Simulation summary

Formula; Space group; Functional; Result; experiment
Cs(BF4)2; No. 12; r²SCAN shifted to the HSE06 gap; "refractive index at 589 nm for light polarized along b 1.34; real part of the refractive index at 589 nm with the electric field 3° off the a axis 1.36; 589 nm index of refraction with vibration direction nearly normal to (001) 2.08"; -
CuAg2Zn3; No. 65; DFT (r2SCAN); cell volume per atom 14.5 Å³ per atom; -
HfNiAl2; No. 63; DFT (r2SCAN); "interband ε2 at 3 eV 14; interband ε2 at 5 eV 10"; -
YPSe3S; No. 2; r²SCAN+rVV10; "main component Vzz of the EFG tensor at Y -4.10 ×10²¹ V/m²; Y-site field-gradient asymmetry parameter 0.90; main component Vzz of the EFG tensor at P -1.67 ×10²¹ V/m²; P-site field-gradient asymmetry parameter 0.40; main component Vzz of the EFG tensor at S 17.5 ×10²¹ V/m²; S-site field-gradient asymmetry parameter 0.10"; -
Zr3GaC2; P63/mmc; DFT (r2SCAN); resistivity–mean free path product along the worst axis 95.5 ×10⁻¹⁶ Ω m²; -
CsCl-type caesium bromide; -; hybrid DFT (HSE06); calculated energy gap 5.78 eV; band gap = 7.3 eV (CsCl type, mostly low-temperature values)
Bi7Sb3; No. 160; r²SCAN+rVV10; "spectral reflectance R(λ) at 450 nm 79 %; spectral reflectance R(λ) at 550 nm 78 %; spectral reflectance R(λ) at 633 nm 73 %; spectral reflectance R(λ) at 650 nm 72 %"; -
KCoZnH6; No. 149; DFT (r2SCAN); ΔHf -0.16 eV/atom; -